{"formula": "Pb2SnSe2Te", "sg": "P-3m1", "case": "+1.5% biaxial strain in the (10-10) plane", "xc": "SevenNet-0 (machine-learned potential)", "strain energy [meV per atom]": 2.344, "average of the two in-plane principal stresses (tension taken as positive) [GPa]": 0.823}
{"formula": "3R-ScCuO2", "case": "ε_biax = +1% in the (11-20) plane", "xc": "rigid-ion Morse (force field)", "strain energy [meV per atom]": 3.105, "average of the two in-plane principal stresses (tension taken as positive) [GPa]": 3.828}
{"formula": "BaIrRhO6", "sg": "P312", "case": "+0.5% uniaxial strain along [0001]", "xc": "HISS+SOC", "strain energy [meV per atom]": 0.102, "applied uniaxial stress (σ > 0 for tension) [GPa]": 0.460}
{"formula": "Zn2Hg4Se5Te", "sg": "P3m1, no. 156", "case": "ε_biax = +1% in the (10-10) plane", "xc": "PET-MAD-S 1.6 (machine-learned potential)", "strain energy [meV per atom]": 1.331, "average of the two in-plane principal stresses (tension taken as positive) [GPa]": 0.750}
{"formula": "delafossite CuAlO2", "sg": "R-3m, no. 166", "case": "uniaxially strained by +2% along [0001], zero transverse strain", "xc": "AM05", "strain energy [meV per atom]": 6.332, "applied uniaxial stress (σ > 0 for tension) [GPa]": 10.69}
{"formula": "ScAgSe2", "sg": "R3m, no. 160", "case": "uniaxially strained by +3% along [0001]", "xc": "PET-OMat-S+D3(BJ) (machine-learned potential)", "strain energy [meV per atom]": 5.330, "applied uniaxial stress (σ > 0 for tension) [GPa]": 2.565}
{"formula": "wurtzite ZnSe", "sg": "P63mc", "case": "+3% uniaxial strain along [1-100]", "xc": "PET-MAD-S 1.6 (machine-learned potential)", "strain energy [meV per atom]": 4.921, "applied uniaxial stress (σ > 0 for tension) [GPa]": 2.329}
{"formula": "Sn3Si2Ge", "sg": "Imm2", "case": "-0.5% biaxial strain in the (001) plane", "xc": "r²SCAN", "strain energy [meV per atom]": 0.469, "average of the two in-plane principal stresses (tension taken as positive) [GPa]": -0.550}
{"formula": "InAl4As2Sb3", "sg": "Cm, no. 8", "case": "uniaxially strained by -1% along [010]", "xc": "PET-OMAD-S+D3(BJ) (machine-learned potential)", "strain energy [meV per atom]": 0.581, "applied uniaxial stress (σ > 0 for tension) [GPa]": -0.702}
{"formula": "Ta2O5", "sg": "Cmmm", "case": "+4.5% shear strain between [001] and [100]", "xc": "PBEsol+D3(BJ)-ATM", "strain energy [meV per atom]": 5.411, "shear stress τ [GPa]": 2.820}
{"formula": "InGa5As6", "sg": "P31m, no. 157", "case": "uniaxially strained by +3% along [11-20]", "xc": "r²SCAN", "strain energy [meV per atom]": 7.367, "applied uniaxial stress (σ > 0 for tension) [GPa]": 3.317}
{"formula": "K3AlP2", "sg": "Ibam, no. 72", "case": "(001) biaxial strain, ε∥ = +2.4%, ε⊥ = 0", "xc": "vdW-DF-cx", "strain energy [meV per atom]": 5.291, "average of the two in-plane principal stresses (tension taken as positive) [GPa]": 1.174}